Simulation summary

## Li3Cl2F in I4/mmm
DFT-PBEsol results
remark: doubtful
birefringence Δn (ne − no): -0.043

## InScN2 in R-3m, -1.6% biaxial strain in the (0001) plane
DFT-PBEsol results
remark: doubtful
birefringence Δn (ne − no): -0.035

## carbon in Fd-3m, -1.5% biaxial strain in the (001) plane
DFT-PBEsol results
remark: doubtful
birefringence Δn (ne − no): 0.045
observed: unstrained C (graphite, P63/mmc): size of the birefringence = 0.5 (single crystal)

## delafossite copper(I) aluminate in R-3m, +1.6% biaxial strain in the (0001) plane
DFT-PBEsol results
remark: doubtful
birefringence Δn (ne − no): -0.332